DFT (r2SCAN) gives Si36N23H21C20 glass (ρ = 2.176 g/cm³) (remark: a learned potential made the glass) a total dielectric constant (electronic + ionic) of 7.042.

r2SCAN+rVV10 predicts that As37Te40Se23 glass (remark: a learned potential made the glass; its conductivities tend to be high) has a Cahill minimum lattice thermal conductivity at room temperature of 0.25 W/m-K, a high-T Cahill-Watson-Pohl minimum thermal conductivity of 0.25 W/m-K, a speed of sound (longitudinal) of 2.18 km s⁻¹ and a shear wave speed of 1.15 km s⁻¹.

r2SCAN+rVV10 predicts that 56.1SnO2-22.3Al2O3-21.6Ga2O3 glass (mol%) (remark: a learned potential made the glass; this method failed its lab check; its conductivities tend to be low) has an Allen-Feldman thermal conductivity at 100 K of 0.428 W/m-K, an Allen-Feldman thermal conductivity at 150 K of 0.598 W/m-K, an Allen-Feldman thermal conductivity at 200 K of 0.720 W/m-K, an Allen-Feldman thermal conductivity at 250 K of 0.809 W/m-K, an Allen-Feldman thermal conductivity at 400 K of 0.953 W/m-K and an Allen-Feldman thermal conductivity at 500 K of 0.999 W/m-K.

DFT (r2SCAN) predicts that amorphous Fe73B22C5 (remark: a learned potential made the glass; this method failed its lab check) has a κ_lat at room temperature of 0.90 W/m-K.